Cs2MnCl4 (I4/mmm): theory against experiment

Néel temperature. Calculations give 41 K with r2SCAN+U+rVV10 fit to orders, Monte Carlo. In the lab it is 52 K (tetragonal).

Curie-Weiss temperature. Calculations give -110 K with r2SCAN+U+rVV10 fit to orders. Experiment gives -140 K (α (low-temperature, K2NiF4 type), uncertainty 10 K).